{"compound": "SnCdPbSe₃", "space_group": "P3m1, No. 156", "method": "PET-OMAD-S (machine-learned potential)", "volume [Å³ per atom]": 25.6}